DFT results

formula  case  functional  remark  result
homogeneous gas reaction in which Ir(CH₂CHCH₂)(CO)₃ oxidatively adds CH₃CH₂I to afford Ir(CH₂CHCH₂)(C₂H₅)I(CO)₃  -  transition-state theory with Eckart tunneling on r2SCAN-D4//ωB97X-D3(BJ)  the same calculation in ωB97M-V missed its lab check on rates; may be far slower at low pressure; backside and radical paths weren't searched  log10 of the high-pressure-limit rate constant (cm³ molecule⁻¹ s⁻¹) at 100 °C -36.4; log10 of the high-pressure-limit rate constant (cm³ molecule⁻¹ s⁻¹) at 200 °C -31.9; log10 of the high-pressure-limit rate constant (cm³ molecule⁻¹ s⁻¹) at 300 °C -28.9; log10 of the high-pressure-limit rate constant (cm³ molecule⁻¹ s⁻¹) at 400 °C -26.8
a-InGaZnO (In:Ga:Zn = 1:2:1)  In atom (bonded to 5 O; 2.76 Å from the defect) at interstitial H (charge -1; as a hydroxyl; nearest metals Zn at 2.3 Å, Ga at 2.6 Å, In at 2.7 Å, In at 2.7 Å and In at 2.8 Å)  DFT (r2SCAN)  not checked against measurements; a learned potential made the glass; metals trap two of the electrons, and in HSE06 such forms are almost never as stable as charge +1; includes a lasting rearrangement of the glass; without the cell's charged background, about 0.2 eV higher per unit of positive charge; with the core hole its sign may differ  initial-state indium 1s core-electron binding energy minus its mean value in the film without defects -0.27 eV; In 1s BE shift (initial state only, same atom, defective minus pristine) -0.41 eV
Al-terminated Al₃Ti(110) slab with one Sc atom substituted for Al in its uppermost atomic plane  -  RPBE on rescaled rev-vdW-DF2 geometries  the same calculation in rev-vdW-DF2 missed its lab check on pure metals  Sc-for-Al substitution energy vs. solid scandium and aluminum 0.36 eV; seg. energy (ref. like site at depth 5.4 Å, negative favors this site) -0.67 eV
α-cristobalite SiO₂(101) surface with 4.9 single silanol groups per nm²  band of the O-H stretch of hydrogen-bonded OH bonded to Si (the higher in wavenumber of 2 such; one mode per cell) at the reacting site before the step Ge-O-H* + HfCl4 → Ge-O-HfCl3* + HCl (earlier: GeCl4 binds at O-H and loses Cl as HCl, then H2O replaces the grafted group's Cl with OH, releasing HCl (three times)), simulation cell of 1.6 nm²  r2SCAN+rVV10  not checked against measurements  infrared intensity per cell for polarization perpendicular to the surface 160 km/mol
hydroxylated alpha-phase Al₂O₃(11̄02) carrying 4.1 on-top OH and 4.1 bridging OH per nm²  etch step *Al + *OH + HF(g) + HF(g) → *Al-F + HF(g) + H2O(g) (HF turning OH into H2O, with a second HF as the proton's relay), in-plane cell area of 1.22 nm²  r2SCAN+rVV10  -  ZPE contribution to the overall reaction energy (reactants and products both separated) 0.01 eV
clean Cu(100)  ordered monolayer of the carboxylic acid C7HF5O2 (R-COOH → RCOO* + ½ H2, R = pentafluorophenyl), 2.63 molecules/nm², 1 per cell  rev-vdW-DF2  -  average number of molecule–surface bonds 3 per molecule; average adsorbate–substrate bond length d(O–Cu) 2.08 Å
V_O in a-In-Sn-O (In:Sn = 1:1)  -  HSE06 (relaxed in HSE06)  a learned potential made the glass; not checked against measurements; the RPA puts such levels lower in energy; some of its traps are shallow in r2SCAN, and may ionise in a larger cell  site-to-site standard deviation of the +2/0 thermodynamic transition level 0.37 eV; σ[ε(+2/0)] over sites, any downhill hops included for each charge state 0.23 eV; standard deviation across sites of the ε(+2/0) level, with the +2 and 0 states at the same site 0.26 eV
(Li, Al) co-doped layered hexagonal ZnO with 16.7% Li and 16.7% Al on the cation sites, layers held flat  zero external stress, random alloy modelled by one Zn₃₂Li₈Al₈O₄₈ SQS  DFT (r2SCAN)  not checked against measurements  energy difference from the wurtzite phase, E − E_wurtzite 76.7 meV per formula unit
Al substituting for Hf near the a-HfO₂/a-SiO₂ interface  z = 0.2 Å into a-HfO₂ (z = 0 at interface 2), bonding neighbors: 7 O  hybrid DFT (HSE06)  one site in one model; shallow levels aren't counted  energetically favored charge state with the Fermi level at the top of the valence band of amorphous HfO₂ 0.00 e; charge state of lowest formation energy at the conduction band minimum of amorphous HfO₂ -1 e
bilayer of a-Al₂O₃ on top of a-InGa₃Zn₂O₈  O atom (bonded to 3 Al at 1.75 to 1.97 Å; 5.6 Å into the amorphous Al2O3 from the interface) in a stack  PBEsol ΔSCF on HSE06 geometries  atoms' shifts narrowly missed their lab check; one small model of the interface  O 1s core-level shift with respect to the mean binding energy in the a-Al₂O₃ interior 0.01 eV; initial-state ΔBE(O 1s) vs. mean line in the a-Al₂O₃ interior -0.05 eV; core-hole screening contribution to the O 1s shift with respect to the average line in the interior of the amorphous Al₂O₃ 0.06 eV
bare amorphous InGaZnO4  reaction SiCl4 → SiCl3* + Cl* (dissociative adsorption), 1.16 nm² cell  transition-state theory on r2SCAN+rVV10  this method missed its lab check on barriers; one patch of a glass that a learned potential made  lg(k/s⁻¹) for passage over the barrier from the adsorbed state at 100 °C 9.1; lg(k/s⁻¹) for passage over the barrier from the adsorbed state at 200 °C 9.8; lg(k/s⁻¹) for passage over the barrier from the adsorbed state at 300 °C 10.2; lg(k/s⁻¹) for passage over the barrier from the adsorbed state at 400 °C 10.5
SiH3CH3 adsorbed on Ni/Si-terminated NiSi(111) precovered with 2.6 Si per nm²  1.16 nm² cell  rev-vdW-DF2  this method missed its lab check on clean surfaces  E_ad (negative = bound) -0.31 eV; ΔE_ads relative to the clean surface (positive = weaker adsorption) 0.06 eV